DFT results

We ran r2SCAN on Y3Ga3V2O12 (Ia-3d, no. 230) and found that its density is 5.45 g/cm³, its ΔE vs. competing phases is -7 meV atom⁻¹ and its cohesive energy is 6.17 eV/atom.

When La10Cu7O22 (Cmmm, no. 65) is calculated with r²SCAN+U+rVV10, the bulk modulus K is 154 GPa.

We ran r²SCAN+rVV10 on Bi4NbO7Cl3 (Pc) and found that its net magnetic moment μ is 0.00 μ_B/atom.

When ZrSnGe (Cmcm, no. 63) is calculated with r2SCAN, the formation energy per atom is -0.48 eV/atom.

When a (0001)-oriented Zr8Ru2N5 surface (P-3m1, no. 164) is calculated with r2SCAN, the surface energy γ is 1.81 J m-2.

We ran r2SCAN on Cu3MoAsSe3 (Cm, no. 8) and found that its atomic volume is 21.5 Å³ per atom.

When Ba2SrTeO6 (C2/m, no. 12) is calculated with HSE06, the calculated band-gap energy is 5.42 eV.

We ran HSE06 on SiBAsO6 (P21, no. 4) and found that its calculated minimum direct energy gap is 6.76 eV.

When Li2TaNbO4 (Amm2, no. 38) is calculated with r²SCAN+rVV10, the net magnetic moment μ is 0.00 μ_B/atom.

When LiAlO2 (Pmmn) is calculated with r2SCAN, the density is 3.42 g/cm³, the ΔE vs. competing phases is 30 meV atom⁻¹ and the cohesive energy is 5.65 eV/atom. Experiment gives LiAlO2 (γ, P41212) a density of 2.55 g/cm³.

When the (001) surface of MnCoB2 (P-1) is calculated with r2SCAN, the work function is 5.24 eV.

We ran r²SCAN, without spin-orbit coupling, averaged at 300 K, over all directions on KNbO3 (Amm2) and found that its average effective mass of holes is 1.89 m₀.

We ran r2SCAN on a (20-1)-oriented tungsten diarsenide surface (C2/m, no. 12) and found that its surface energy γ is 0.57 J m-2.

We ran r²SCAN+rVV10 on KZr2OTe2 (P4/mmm, no. 123) and found that its net magnetic moment μ is 0.00 μ_B/atom.

We ran r2SCAN on IrCuB (Fdd2) (slab: large) (remark: −0.61 eV on another face) and found that its ΔE_ads(H2O) at the r²SCAN level is -0.94 eV.

When Mo3Co2Si3 (Pm, no. 6) is calculated with r2SCAN, the formation energy per atom is -0.34 eV/atom.